Calculated properties

Within PBE0@PBE, ordered Ga0.25Al0.75N (1 0 0) (Pmn21) (d_slab = 7.8 Å) is found to have an E_vac − E_VBM of 6.99 eV.
Within r²SCAN+D3(BJ), PbCl2-type ThS2 (0 0 1) (d_slab = 12.8 Å) is found to have an electron affinity χ of 3.43 eV.